DFT results

TlLi2Cl3 (Immm)
functional: HSE06
calculated band gap: 4.72 eV

CsRbCl2 (P4/mmm)
functional: BLYP
calculated band gap: 5.17 eV

Pb3Si4Ge7 (R3m)
functional: LDA+SOC
calculated band gap: 0.00 eV

VYS4 (P-1)
functional: HSE06+D3
calculated band gap: 2.34 eV

Mo3TiCN (Imm2)
functional: r2SCAN
calculated band gap: 0.00 eV

2H-WTe2
functional: HSE12s
calculated band gap: 1.15 eV
lab value: WTe2 (1T', 6-layer polytype): band gap = 0.06 eV (quantum spin Hall monolayer on bilayer graphene/6H-SiC, ARPES)

NiRhLa2B2N2 (P-4m2)
functional: LDA
calculated band gap: 0.00 eV

Ba2La2S3OCl2 (Pm)
functional: B3LYP
calculated band gap: 3.62 eV